rock-salt-structured CaO with Ca-site Zn substitution (8 in 16 f.u.), single SQS, zero stress, space group P1, pseudocubic axes with a ≤ b ≤ c; LDA (remark: not checked against measurements; includes local shifts around the defects); mean Ca polar displacement ⟨u_a⟩: 0.008 Å; mean polar off-centring of calcium along the b axis: 0.003 Å; average polar shift of Ca in the c direction: 0.007 Å; ionic contribution to the polarization based on formal charges: 3.9 μC/cm2